First-principles data

r2SCAN shifted to the HSE06 gap predicts that F4KMoNaO2 (space group No. 129) has a refractive index n (λ → ∞) of 1.66, a high-frequency relative permittivity of 2.77, a 589 nm refractive index of 1.70, a birefringence Δn at long wavelengths of 0.420, a birefringence Δn at 589 nm of 0.477 and an Abbe value of 23.

r2SCAN shifted to the HSE06 gap predicts that GaO8Se2Tl (space group No. 12) has a refractive index n (λ → ∞) of 1.80, a high-frequency relative permittivity of 3.25, a 589 nm refractive index of 1.84, a birefringence Δn at long wavelengths of 0.045, a birefringence Δn at 589 nm of 0.047 and an Abbe value of 37.